DFT results

When InGaB2Sb4 (space group P1) is calculated with MACE-MPA-0 (machine-learned potential), the formation energy per atom is 0.26 eV atom⁻¹.

We ran PET-OMAD-S+D3(BJ) (machine-learned potential) on GaAl5P4Sb2 (space group Cm) and found that its θD from the mean sound velocity is 365.6 K.

When LiZn₂GaO₄ (space group I4̄2m) is calculated with OFR2, the calculated smallest direct gap is 1.809 eV.

When Ag₄In₃SbO₄S₄ (space group I4mm) is calculated with HSE, the calculated bandgap energy is 0.00 eV.

When KLaSn2O6 (space group P4/mmm) is calculated with GGA-PBEsol (remark: doubtful), the directional harmonic mean hole mass ⟨1/mh*⟩⁻¹ is 1.864 m₀.

We ran rMS-RPBEl on LiZrPdAl (space group P4₂/mmc) and found that its DOS within ~0.4 eV of EF is 0.448 states/eV per atom and its ΔE relative to the F4̄3m configuration is 146.0 meV per atom.

When gallium bismuthide (space group Pm3̄m) is calculated with rMS-RPBEl, the formation energy per atom is 0.11 eV atom⁻¹.

When Pt₅AlGe (space group P4/mmm) (in the Pt₅InGe lattice) is calculated with PET-OMAD-S (machine-learned potential), the shear modulus (VRH average) is 62.76 GPa, the Young's modulus E in the Hill approximation is 167.1 GPa, the second-order elastic constant C11 is 227.8 GPa, the second-order elastic constant C12 is 139.1 GPa, the second-order elastic constant C13 is 131.0 GPa and the second-order elastic constant C33 is 225.5 GPa.

We ran HSE on Pt6AgAu (space group P4/mmm) and found that its calculated bandgap energy is 0.00 eV.

When rhombohedral USrO₄ is calculated with GGA-PBEsol, the directional harmonic mean hole mass ⟨1/mh*⟩⁻¹ is 1.370 m₀.

When Hf2W2C3 (space group C2/m) is calculated with SG4 (remark: doubtful: it includes the strain energy of another functional's geometry), the formation energy per atom is -0.61 eV atom⁻¹.

We ran r²SCAN on β-lithium orthotantalate (remark: doubtful) and found that its directional harmonic mean hole mass ⟨1/mh*⟩⁻¹ is 1.870 m₀.

When TiAg₈ (space group I4/mmm) is calculated with HSE (remark: doubtful: the cell isn't fully relaxed), the formation energy per atom is 0.08 eV atom⁻¹.

We ran HISS on C₁₀H₈ClNO₂S (space group P1̄) (remark: doubtful) and found that its directional harmonic mean hole mass ⟨1/mh*⟩⁻¹ is 5.791 m₀.

We ran RPA@r²SCAN on TaAg₃ (space group Fm3̄m) and found that its formation energy per atom is 0.47 eV atom⁻¹.

We ran GGA-PBEsol on Cr7Sn (space group Pm-3) and found that its DOS within ~0.2 eV of EF is 0.926 states/eV per atom.

Experimentally, ZnS (β, zincblende, F-43m) has a band gap of 3.84 eV. When 15R-zinc sulphide (space group R3m) is calculated with M06-SX, the calculated smallest direct gap is 3.458 eV.

When rhombohedral nickel carbide is calculated with r²SCAN, the DOS within ~0.2 eV of EF is 0.621 states/eV per atom.

We ran HSE on Ca₂SbH (space group P4/nmm) and found that its formation energy per atom is -0.97 eV atom⁻¹.

When AgAlS2O8 (space group C2/m) is calculated with r²SCAN, the strong-absorption edge at α = 10 × 10⁴ cm⁻¹ is 7.047 eV, the reflectivity at 589 nm is 6.197 %, the refractive index at a wavelength of 589 nm is 1.663, the extinction coefficient κ (λ = 589 nm) is 0.000, the refractive index at a wavelength of 193 nm is 1.904 and the extinction coefficient κ (λ = 193 nm) is 0.018.

When Cd3Zn2Se3Te2 (space group R3m) (at 4 GPa) is calculated with HSE, the DOS within ~0.2 eV of EF is 0.125 states/eV per atom.

When NbV₄Co₅ (space group P4/mmm) is calculated with PET-OMat-S (machine-learned potential) (remark: without LO-TO splitting), the top zone-centre optical mode is 276 cm-1.

When V₄CrCo₃ (space group P4/mmm) is calculated with rMS-RPBEl (remark: doubtful: it includes the strain energy of another functional's geometry), the formation energy per atom is -0.17 eV atom⁻¹.

When TiSn3S7Se (space group R3m) (+1% uniaxial strain along [0001]) is calculated with WC, the electron effective mass m* is 0.64 m₀.

We ran GGA-PBEsol on Na₃VTe₄ (space group P4̄3m) and found that its volume is 52.9 Å³/atom.

When La₂NBr₂ (space group P3̄m1) is calculated with rev-vdW-DF2, the volume is 26.2 Å³/atom.

When Se₂Br (space group C2/m) (in the Se₂Cl lattice) is calculated with rev-vdW-DF2, the ⟨dNN⟩ is 2.582 angstrom and the average distance from the Br site to its 2 nearest neighbors is 2.742 angstrom.

We ran HSE06@PBE on Li5PS4Cl2 (space group Amm2) (-4.5% uniaxial strain along [010], other dimensions held) and found that its calculated bandgap energy is 3.62 eV.

We ran r²SCAN on ferroelectric lithium tantalate (uniaxial [11̄00] strain of -1%) and found that its electron effective mass m* is 1.08 m₀.

When Rb₂Sn₂SbBi (space group P3m1) is calculated with TPSSh (remark: doubtful: the step to a band edge, which was taken from another method's bands, may not hold here), the calculated smallest direct gap is 0.561 eV.

When LaZnGe (space group P63/mmc) is calculated with HSE, the lowest ω_opt(Γ) (< 0 if imaginary) is 80.30 cm-1.

We ran r²SCAN on TiRe3S4Se4 (space group P3m1) and found that its calculated bandgap energy is 0.00 eV.